DFT results

According to PBEsol, the (100) surface of Co4Pd3 (space group C2/m) (5.2 Å film) has a net magnetization of 1.22 μB/atom.
According to r2SCAN, the (111) facet of awaruite (FeNi3) (thickness t = 6.0 Å) has a net magnetization of 1.34 μB/atom.
At the RPBE level, a (111) film of Ni3Ga (about 8 Å thick, with Si for the outermost Ga) shows a net magnetization of 0.17 μB/atom.
At the LDA level, a 2D form of TiCrBr3Cl3 shows a net magnetization of 0.50 μB/atom.
At the PBE level, a 2D form of Cr2AsPS8 shows a net magnetization of 0.50 μB/atom.
According to PBE, the (010) facet of FeSb2 (space group Pnnm) (thickness t = 13.0 Å) has a net magnetization of 0.41 μB/atom.
According to PBEsol, the (11-20) facet of Fe3Ge2 (space group P-6m2) (thickness t = 3.9 Å) has a net magnetization of 1.16 μB/atom.
According to PBE, the (10-10) facet of CoZn (space group P6/mmm) (thickness t = 15.5 Å) has a net magnetization of 0.68 μB/atom.
According to PBE, CdMnS2 (space group Pmn21) has a net magnetization of 1.25 μB/atom.
According to PBE, the (110) facet of MnNiZn2 (space group P4/mmm) (thickness t = 7.4 Å) has a net magnetization of 0.72 μB/atom.
According to LDA, a 2D form of VSnS4 (space group C2/m) (thickness 1 layer) has a net magnetization of 0.12 μB/atom.
According to PBEsol, L10 NiPt (space group P4/mmm) has a net magnetization of 0.48 μB/atom. Experimentally, NiPt (disordered, Fm-3m) has a saturation moment per atom of 0.25 μB (disordered, vibrating sample magnetometer).